Computed values

Crystal  Symmetry  Functional  Remark  Energy of mixing from In2Ga3AlAs6 and In2Ga3AlSb6 in the Cm structure [meV/atom]
In2Ga3AlSb3As3  Cm  PW91  doubtful: it includes the strain energy of another functional's geometry  20.32